Calculated properties

r2SCAN meta-GGA run on diamond cubic silicon (Fd-3m), fluorine interstitial (F_i), q = -1, point group Td (remark: may depend on the cell's size and k-points) finished: mean distance from F to 4 Si neighbours (for the defect's F) = 2.336 Å, net spin moment = 0 μB